r²SCAN+rVV10//rev-vdW-DF2 run on the reaction Co(acac)3* → Co(CH3C(O)CHC(CH2)O)(acac)2* + H* on Si-terminated CoSi2(111) precovered with 5.4 Cl per nm², 1.49 nm² cell, acac: acetylacetonate (remark: the same calculation in rev-vdW-DF2 missed its lab check on clean surfaces' barriers; any barrier to entering the layer is left out) finished: transition-state energy referenced to the vapour-phase reactant = -0.17 eV
r²SCAN+rVV10//rev-vdW-DF2 run on dissociation step *Zn(C₂H₅)₂ → *Zn(C₂H₅) + *C₂H₅ on O/Ru(0001) with 9.8 O atoms per nm² already on the surface, 1.02 nm² cell (remark: the same calculation in rev-vdW-DF2 missed its lab check on clean surfaces' barriers; any barrier to entering the layer is left out) finished: transition-state energy referenced to the vapour-phase reactant = -1.52 eV
RPBE//rev-vdW-DF2 run on reaction Ni(CH2CHCH2)(Cp)* → Ni(CH2CHCH)(Cp)* + H* on Ni/Si-terminated NiSi(111) precovered with 2.6 H per nm², 1.16 nm² cell (remark: the surface itself rearranges; the layer rearranges into a higher form than its reference, and a lower one may exist) finished: transition-state energy referenced to the vapour-phase reactant = 1.54 eV, ΔΔE_TS (covered − clean, each vs. gas phase) = 0.68 eV
r²SCAN+rVV10//rev-vdW-DF2 run on surface reaction MoBr₄_ads → MoBr₃_ads + Br_ads on Mo(110) with 10.7 × 10¹⁴ cm⁻² of preadsorbed O, 1.12 nm² cell (remark: the same calculation in rev-vdW-DF2 missed its lab check on clean surfaces' barriers; the layer has a lower arrangement that the search missed; the layer rearranges into a higher form than its reference, and a lower one may exist) finished: transition-state energy referenced to the vapour-phase reactant = -3.16 eV
optB88-vdW//rev-vdW-DF2 run on the reaction N2H4* → 2 NH2* on Rh(111) precovered with 1.9 (EtCp) per nm², 1.57 nm² cell (remark: the same calculation in rev-vdW-DF2 missed its lab check on clean surfaces' barriers; any barrier to entering the layer is left out) finished: transition-state energy referenced to the vapour-phase reactant = -0.73 eV
optB88-vdW//rev-vdW-DF2 run on surface reaction SiH₃N(CH₃)₂(a) → N(CH₃)₂(a) + SiH₃(a) on Si-terminated TaSi₂(101̄2) with Br preadsorbed at 7.9 atoms nm⁻², 1.53 nm² cell (remark: the same calculation in rev-vdW-DF2 missed its lab check on clean surfaces' barriers; the layer has a lower arrangement that the search missed; the saddle has no imaginary mode on a rigid slab; the surface itself rearranges; the layer rearranges into a higher form than its reference, and a lower one may exist; may include a further rebuilding of the surface; a lower path, on which other bonds change too, may exist) finished: transition-state energy referenced to the vapour-phase reactant = 3.34 eV
rev-vdW-DF2 run on elementary step SiH₃CH₃* ⟶ CH₃* + SiH₃* on NiSi₂(111) (Si termination) precovered with 5.2 CH₂CHCH₂/nm², 1.15 nm² cell (remark: this method missed its lab check on clean surfaces' barriers; the layer has a lower arrangement that the search missed; the barrier may be too high, as the path starts above the reactants' lowest state; the layer rearranges into a higher form than its reference, and a lower one may exist; the search may have missed a lower arrangement of the layer) finished: transition-state energy referenced to the vapour-phase reactant = 3.03 eV
RPBE//rev-vdW-DF2 run on reaction TiCpCl3* → TiCl3* + (Cp)* on Si-terminated C54-TiSi2(111) precovered with 7.3 CH3 per nm², 1.36 nm² cell (remark: the surface itself rearranges; counts from the reactant's rearranged layer; the top may be too high, as its layer is in a higher form than the reactant's; may include a further rebuilding of the surface; only an estimate, as no saddle converged) finished: transition-state energy referenced to the vapour-phase reactant = 4.14 eV, ΔΔE_TS (covered − clean, each vs. gas phase) = 2.04 eV
optB88-vdW//rev-vdW-DF2 run on the reaction Cu(P(CH3)3)(acac)* → Cu(CH3C(O)CHC(CH2)O)(P(CH3)3)* + H* on Al-terminated θ-CuAl2(001) precovered with 16.4 H per nm², 1.83 nm² cell, acac: acetylacetonate (remark: the same calculation in rev-vdW-DF2 missed its lab check on clean surfaces' barriers; the surface itself rearranges; the layer rearranges into a higher form than its reference, and a lower one may exist; may include a further rebuilding of the surface; a lower path, on which other bonds change too, may exist) finished: transition-state energy referenced to the vapour-phase reactant = 0.01 eV
rev-vdW-DF2 run on the reaction HI* → H* + I* on Ir(111) precovered with 2.5 Me-amd per nm², 1.61 nm² cell, Me-amd: N,N'-dimethylacetamidinate (remark: this method missed its lab check on clean surfaces' barriers; any barrier to entering the layer is left out; the saddle is mainly another motion than the bond's breaking) finished: transition-state energy referenced to the vapour-phase reactant = -0.37 eV
RPBE//rev-vdW-DF2 run on elementary step WOF₄* → WF₄* + O* on tetragonal WSi₂(112) (Si termination) with N(CH₃)₂ pre-adsorbed at 3.2 per nm², 1.24 nm² cell (remark: the barrier may be too high, as the path starts above the reactants' lowest state; the surface itself rearranges; a lower path, on which other bonds change too, may exist; any barrier to entering the layer is left out; only an estimate, as no saddle converged; further bonds break past the saddle) finished: transition-state energy referenced to the vapour-phase reactant = 2.08 eV
optB88-vdW//rev-vdW-DF2 run on the reaction H2* → 2 H* on Co/Si-terminated CoSi(100) precovered with 8.5 Cl per nm², 1.17 nm² cell (remark: the same calculation in rev-vdW-DF2 missed its lab check on clean surfaces' barriers; the surface itself rearranges; any barrier to entering the layer is left out) finished: transition-state energy referenced to the vapour-phase reactant = 0.28 eV